TiSrO3 (space group P21/m, #11), free holes; r²SCAN + spin-orbit coupling; Seebeck coefficient at 900 K (doping 1e+18 per cm³): 822 μV/K; Seebeck coefficient at 900 K (doping 1e+19 per cm³): 624 μV/K; Seebeck coefficient at 900 K (doping 1e+20 per cm³): 426 μV/K; Seebeck coefficient at 900 K (doping 1e+21 per cm³): 229 μV/K
W3MoSe6S2 (space group P3m1), holes; r²SCAN + spin-orbit coupling (remark: The undoped crystal's own electrons and holes change the coefficient by 10 μV/K or more up to 10¹⁸ per cm³ at 600 K and up to 10¹⁹ at 900 K, and the second set's often at heavier doping and lower temperature too. Those values, of which some even have their sign reversed, hang on the gap, and on giving electrons and holes the same relaxation time. r2SCAN usually makes a gap too narrow. HSE06 gives these bands a gap of 0.78 eV); Seebeck coefficient at 900 K (doping 1e+18 per cm³): -29 μV/K; Seebeck coefficient at 900 K (doping 1e+19 per cm³): 319 μV/K; Seebeck coefficient at 900 K (doping 1e+20 per cm³): 252 μV/K; Seebeck coefficient at 900 K (doping 1e+21 per cm³): 97 μV/K
Ba4YSbO8 (space group Cmmm), electrons; r²SCAN + spin-orbit coupling; Seebeck coefficient at 900 K (doping 1e+18 per cm³): -567 μV/K; Seebeck coefficient at 900 K (doping 1e+19 per cm³): -370 μV/K; Seebeck coefficient at 900 K (doping 1e+20 per cm³): -184 μV/K; Seebeck coefficient at 900 K (doping 1e+21 per cm³): -69 μV/K
Ag2KSbS4 (space group I-42m, #121), free holes; HSE06 + spin-orbit coupling; Seebeck coefficient at 900 K (doping 1e+18 per cm³): 589 μV/K; Seebeck coefficient at 900 K (doping 1e+19 per cm³): 393 μV/K; Seebeck coefficient at 900 K (doping 1e+20 per cm³): 212 μV/K; Seebeck coefficient at 900 K (doping 1e+21 per cm³): 108 μV/K
tetragonal LaOCl (space group P4/nmm, #129), mobile electrons; HSE06 + spin-orbit coupling; Seebeck coefficient at 900 K (doping 1e+18 per cm³): -572 μV/K; Seebeck coefficient at 900 K (doping 1e+19 per cm³): -374 μV/K; Seebeck coefficient at 900 K (doping 1e+20 per cm³): -188 μV/K
GeSb2Te4 (space group Pbam, #55), free holes; HSE06 + spin-orbit coupling; Seebeck coefficient at 900 K (doping 1e+18 per cm³): -34 μV/K; Seebeck coefficient at 900 K (doping 1e+19 per cm³): 74 μV/K; Seebeck coefficient at 900 K (doping 1e+20 per cm³): 255 μV/K; Seebeck coefficient at 900 K (doping 1e+21 per cm³): 98 μV/K
FeP3 (space group P-1, #2), free holes; r²SCAN + spin-orbit coupling (remark: The undoped crystal's own electrons and holes change the coefficient by 10 μV/K or more up to 10¹⁸ per cm³ at 600 K and up to 10¹⁹ at 900 K, and the second set's often at heavier doping and lower temperature too. Those values, of which some even have their sign reversed, hang on the gap, and on giving electrons and holes the same relaxation time. r2SCAN usually makes a gap too narrow); Seebeck coefficient at 900 K (doping 1e+18 per cm³): -42 μV/K; Seebeck coefficient at 900 K (doping 1e+19 per cm³): 407 μV/K; Seebeck coefficient at 900 K (doping 1e+20 per cm³): 393 μV/K; Seebeck coefficient at 900 K (doping 1e+21 per cm³): 206 μV/K
Pb8ZnB6O18 (space group R-3, #148), mobile electrons; r²SCAN + spin-orbit coupling; Seebeck coefficient at 900 K (doping 1e+18 per cm³): -741 μV/K; Seebeck coefficient at 900 K (doping 1e+19 per cm³): -542 μV/K; Seebeck coefficient at 900 K (doping 1e+20 per cm³): -343 μV/K; Seebeck coefficient at 900 K (doping 1e+21 per cm³): -137 μV/K
Na3IrN6O12 (space group R-3m, #166), free holes; r²SCAN + spin-orbit coupling; Seebeck coefficient at 900 K (doping 1e+18 per cm³): 802 μV/K; Seebeck coefficient at 900 K (doping 1e+19 per cm³): 604 μV/K; Seebeck coefficient at 900 K (doping 1e+20 per cm³): 405 μV/K; Seebeck coefficient at 900 K (doping 1e+21 per cm³): 204 μV/K
CuY2KS4 (space group Cmcm, #63), mobile electrons; r²SCAN + spin-orbit coupling; Seebeck coefficient at 900 K (doping 1e+18 per cm³): -623 μV/K; Seebeck coefficient at 900 K (doping 1e+19 per cm³): -434 μV/K; Seebeck coefficient at 900 K (doping 1e+20 per cm³): -240 μV/K; Seebeck coefficient at 900 K (doping 1e+21 per cm³): -71 μV/K
Mg5BaSb4 (space group P-3m1, #164), mobile electrons; HSE06 + spin-orbit coupling; Seebeck coefficient at 900 K (doping 1e+18 per cm³): -344 μV/K; Seebeck coefficient at 900 K (doping 1e+19 per cm³): -409 μV/K; Seebeck coefficient at 900 K (doping 1e+20 per cm³): -225 μV/K; Seebeck coefficient at 900 K (doping 1e+21 per cm³): -72 μV/K
BaMo2O11Se2 (space group Cmc21, #36), mobile electrons; HSE06 + spin-orbit coupling; Seebeck coefficient at 900 K (doping 1e+18 per cm³): -730 μV/K; Seebeck coefficient at 900 K (doping 1e+19 per cm³): -532 μV/K; Seebeck coefficient at 900 K (doping 1e+20 per cm³): -333 μV/K; Seebeck coefficient at 900 K (doping 1e+21 per cm³): -132 μV/K
Na2UO4 (space group Pbam), holes; HSE06 + spin-orbit coupling; Seebeck coefficient at 900 K (doping 1e+18 per cm³): 784 μV/K; Seebeck coefficient at 900 K (doping 1e+19 per cm³): 586 μV/K; Seebeck coefficient at 900 K (doping 1e+20 per cm³): 388 μV/K; Seebeck coefficient at 900 K (doping 1e+21 per cm³): 196 μV/K
SrZrO3 (space group Imma), holes; r²SCAN + spin-orbit coupling; Seebeck coefficient at 900 K (doping 1e+18 per cm³): 881 μV/K; Seebeck coefficient at 900 K (doping 1e+19 per cm³): 683 μV/K; Seebeck coefficient at 900 K (doping 1e+20 per cm³): 485 μV/K; Seebeck coefficient at 900 K (doping 1e+21 per cm³): 289 μV/K
In4HgP4S (space group R3m, #160), mobile electrons; HSE06 + spin-orbit coupling; Seebeck coefficient at 900 K (doping 1e+18 per cm³): -344 μV/K; Seebeck coefficient at 900 K (doping 1e+19 per cm³): -165 μV/K
Nb3B2 (space group P4/mbm, #127), mobile electrons; r²SCAN + spin-orbit coupling (remark: The undoped crystal's own electrons and holes change the coefficient by 10 μV/K or more up to 10²¹ per cm³ at 300 K, up to 10²¹ at 600 K and up to 10²¹ at 900 K, and the second set's often at heavier doping and lower temperature too. Those values, of which some even have their sign reversed, hang on the overlap, and on giving electrons and holes the same relaxation time. r2SCAN can close a real gap); Seebeck coefficient at 900 K (doping 1e+18 per cm³): 11 μV/K; Seebeck coefficient at 900 K (doping 1e+19 per cm³): 11 μV/K; Seebeck coefficient at 900 K (doping 1e+20 per cm³): 11 μV/K; Seebeck coefficient at 900 K (doping 1e+21 per cm³): 11 μV/K
Sr3Al2N4 (space group Pnna), electrons; HSE06 + spin-orbit coupling; Seebeck coefficient at 900 K (doping 1e+18 per cm³): -506 μV/K; Seebeck coefficient at 900 K (doping 1e+19 per cm³): -310 μV/K; Seebeck coefficient at 900 K (doping 1e+20 per cm³): -136 μV/K
Cu2BaSe2 (space group I4/mmm, #139), free holes; r²SCAN + spin-orbit coupling (remark: The undoped crystal's own electrons and holes change the coefficient by 10 μV/K or more up to 10¹⁸ per cm³ at 600 K and up to 10¹⁹ at 900 K, and the second set's often at heavier doping and lower temperature too. Those values, of which some even have their sign reversed, hang on the gap, and on giving electrons and holes the same relaxation time. r2SCAN usually makes a gap too narrow. HSE06 gives these bands a gap of 1.16 eV); Seebeck coefficient at 900 K (doping 1e+18 per cm³): -210 μV/K; Seebeck coefficient at 900 K (doping 1e+19 per cm³): 224 μV/K; Seebeck coefficient at 900 K (doping 1e+20 per cm³): 396 μV/K; Seebeck coefficient at 900 K (doping 1e+21 per cm³): 215 μV/K
AlTlF4 (space group C2/c, #15), free holes; HSE06 + spin-orbit coupling (remark: The holes are so heavy that they may hop rather than move in bands, which the calculation assumes); Seebeck coefficient at 900 K (doping 1e+18 per cm³): 856 μV/K; Seebeck coefficient at 900 K (doping 1e+19 per cm³): 658 μV/K; Seebeck coefficient at 900 K (doping 1e+20 per cm³): 459 μV/K; Seebeck coefficient at 900 K (doping 1e+21 per cm³): 258 μV/K
ThTe3 (space group P21/m, #11), mobile electrons; r²SCAN + spin-orbit coupling (remark: The undoped crystal's own electrons and holes change the coefficient by 10 μV/K or more up to 10¹⁸ per cm³ at 600 K and up to 10¹⁹ at 900 K, and the second set's often at heavier doping and lower temperature too. Those values hang on the gap, and on giving electrons and holes the same relaxation time. r2SCAN usually makes a gap too narrow. HSE06 gives these bands a gap of 0.76 eV); Seebeck coefficient at 900 K (doping 1e+18 per cm³): -331 μV/K; Seebeck coefficient at 900 K (doping 1e+19 per cm³): -372 μV/K; Seebeck coefficient at 900 K (doping 1e+20 per cm³): -290 μV/K; Seebeck coefficient at 900 K (doping 1e+21 per cm³): -110 μV/K
Zn3TeS2 (space group Cc, #9), mobile electrons; HSE06 + spin-orbit coupling; Seebeck coefficient at 900 K (doping 1e+18 per cm³): -413 μV/K; Seebeck coefficient at 900 K (doping 1e+19 per cm³): -223 μV/K; Seebeck coefficient at 900 K (doping 1e+20 per cm³): -80 μV/K
orthorhombic AgTaO3 (space group Cmcm), electrons; HSE06 + spin-orbit coupling; Seebeck coefficient at 900 K (doping 1e+18 per cm³): -717 μV/K; Seebeck coefficient at 900 K (doping 1e+19 per cm³): -519 μV/K; Seebeck coefficient at 900 K (doping 1e+20 per cm³): -324 μV/K; Seebeck coefficient at 900 K (doping 1e+21 per cm³): -143 μV/K
PtGeSe3 (space group C2/m, #12), free holes; HSE06 + spin-orbit coupling; Seebeck coefficient at 900 K (doping 1e+18 per cm³): 614 μV/K; Seebeck coefficient at 900 K (doping 1e+19 per cm³): 417 μV/K; Seebeck coefficient at 900 K (doping 1e+20 per cm³): 224 μV/K; Seebeck coefficient at 900 K (doping 1e+21 per cm³): 72 μV/K
Au3CsS2 (space group P-3m1, #164), free holes; r²SCAN + spin-orbit coupling; Seebeck coefficient at 900 K (doping 1e+18 per cm³): 654 μV/K; Seebeck coefficient at 900 K (doping 1e+19 per cm³): 456 μV/K; Seebeck coefficient at 900 K (doping 1e+20 per cm³): 264 μV/K; Seebeck coefficient at 900 K (doping 1e+21 per cm³): 106 μV/K